Calculated properties

At the rev-vdW-DF2//r2SCAN+rVV10 level, the etch step (*N)2(*NH)SiCl + H2O(g) → (*N)2(*NH)Si(OH) + HCl(g) (H2O replacing Cl) on β-Si₃N₄(0001) with NH₂ and NH coverages of 6.0 and 6.0 nm⁻² (1.50 nm² slab model) (remark: not checked against measurements) shows an adsorption energy E_ads before reaction (negative = exothermic) of -0.41 eV, a ΔE_rxn with reactants and products at infinite separation of 0.07 eV, a ΔEr for the most favorable site identified (isolated reactants → isolated products) of -0.27 eV and a ΔE_rxn from isolated reactants to adsorbed products (before desorption) of -0.17 eV.
According to HSE06-D3(BJ)//r2SCAN+rVV10 with a CCSD(T) cluster correction, the reaction Si-O-H* + GaMe3 → Si-O-GaMe2* + CH4 (next cycle's ligand exchange; following O-H* + SiCl4 → O-SiCl3* + HCl and then O-SiCl3* + H2O → O-SiCl2(OH)* + HCl and then O-SiCl2(OH)* + H2O → O-SiCl(OH)2* + HCl and then O-SiCl(OH)2* + H2O → O-Si(OH)3* + HCl; the grafted Si is bonded to one O of the surface) on (101) face of α-cristobalite (SiO₂) bearing 4.9 single silanols (≡Si–OH) per square nanometre (lateral cell size 1.63 nm²) (remark: not checked against measurements) has an adsorption energy E_ads of the reactant (negative = exothermic) of -0.88 eV, a reaction energy with reactants and products at infinite separation of -1.50 eV, an E(adsorbed products before desorption) − E(separated reactants) of -1.63 eV and a desorption energy of the gas-phase product of 0.13 eV.
At the HSE06-D3(BJ)//r2SCAN+rVV10 level, the etch step (*Si)SiI3 + HI(g) → *SiH + SiI4(g) (HI breaking the last Si-Si back bond) on H/Si(111) at a coverage of one H on every top-layer Si atom (1.15 nm² slab model) (remark: not checked against measurements) shows an adsorption energy E_ads before reaction (negative = exothermic) of -0.35 eV and a ΔE_rxn with reactants and products at infinite separation of 0.08 eV.
At the RPBE//r2SCAN+rVV10 level, the reaction N-H* + InMe3 → N-InMe2* + CH4 (first ligand exchange) on GaN(101̄0) passivated with one NH₂ group per top-layer Ga and one H atom per top-layer N (lateral cell size 0.99 nm²) (remark: not checked against measurements) shows an adsorption energy E_ads of the reactant (negative = exothermic) of 0.16 eV, a reaction energy with reactants and products at infinite separation of -0.40 eV, an E(separated products) − E(separated reactants) at the best site found of -0.66 eV, an E(adsorbed products before desorption) − E(separated reactants) of -0.22 eV and a desorption energy of the gas-phase product of -0.18 eV.
At the rev-vdW-DF2//r2SCAN+rVV10 level, the reaction AsH2C(CH3)3(g) + Cl* → AsHC(CH3)3* + HCl(g) (exchange with a surface group; the molecule's H atom bonds to the surface group's Cl atom, and the rest of the molecule stays on the surface) at a surface Ga atom on otherwise clean GaP(110) surface (adsorbate on an adjacent P: H, cell area: 1.25 nm²) (remark: not checked against measurements) shows an adsorption energy E_ads of the reactant (negative = exothermic) of -1.00 eV and a reaction energy with reactants and products at infinite separation of 0.70 eV.
At the HSE06-D3(BJ)//r2SCAN+rVV10 level, the reaction AlCH3(g) + H* → AlH(CH3)* (insertion in a surface bond) at a surface N atom on AlN(0001̄) under H coverage (one top atom in four left bare, the rest capped with H, 1.00 nm² cell) (remark: not checked against measurements) shows an adsorption energy E_ads of the reactant (negative = exothermic) of -1.76 eV and a reaction energy ΔEr with respect to the isolated reactants of -3.01 eV.
According to HSE06-D3(BJ)//r2SCAN+rVV10, the reaction Ge-H* + GaMe3 → Ge-GaMe2* + CH4 (ligand exchange on a hydrogen-ended surface) on Ge(100) (2×1) surface with two H per dimer, one on each dimer atom (lateral cell area of 1.28 nm²) (remark: not checked against measurements) has an E_ads before reaction (negative = bound) of -0.64 eV, an energy of the separated products relative to the separated reactants of -1.27 eV, an energy of reaction from isolated reactants to adsorbed products, before any product desorbs of -1.43 eV and a desorption energy of the gaseous product of 0.16 eV.
According to rev-vdW-DF2//r2SCAN+rVV10, the reaction Si2Cl6 → SiCl3* + SiCl3* (dissociative adsorption; SiCl3 = trichlorosilyl) on bare α-Al2O3(0001) (1.37 nm² cell) (remark: not checked against measurements) has an E_ads before reaction (negative = bound) of -0.85 eV and an energy of reaction, from isolated reactants to product of -2.38 eV.